Calculated properties

MACE-MPA-0 (machine-learned potential) predicts that Mg3TiRh4 (P4/mmm) has a lowest optical phonon at the zone centre (negative if imaginary) of 118.5 cm⁻¹.

DFT-PBEsol predicts that NaLiMg2B2N4 (C222) has a hole mass (harmonic mean over directions) of 1.299 m_e, a highest zone-centre vibration of the computed cell of 1706 cm⁻¹ and an energy of mixing from LiMgBN2 and NaMgBN2 in the I-4m2 structure of -2.885 meV/atom.

DFT-PBEsol gives L12 PtNi3 (+1% (110) biaxial strain) a lowest optical phonon at the zone centre (negative if imaginary) of 153.4 cm⁻¹.

rVV10 predicts that F2 N2 Zn1 (C2/m, monoclinic) (at 2 gigapascals) has a calculated smallest direct gap of 4.661 eV.